First-principles data

* GaNbF$_{6}$ (No. 148), neutral vacant Ga site, relative to the pure elements, supercell of 32 atoms: GGA-PBEsol formation energy 2.70 eV